{"formula": "pristine Ru(0001)", "case": "reaction Hf(MeCp)2Me(OMe) → C14H19HfO* + H* (by C-H scission; Hf(MeCp)2Me(OMe) = methoxo(methyl)bis(methylcyclopentadienyl)hafnium) at a full inhibitor layer of 3-hexyne (bound by hexyne → C6H9* + ½ H2; 3.2 per nm²), less one molecule per cell,, lateral cell area: 1.57 nm²", "xc": "r²SCAN+rVV10", "Bader partial charge on the reacting Ru atom in the transition-state structure [e]": 0.09, "Bader partial charge on the reacting C atom in the transition-state structure [e]": 0.49, "Bader partial charge on the reacting H atom in the transition-state structure [e]": -0.12}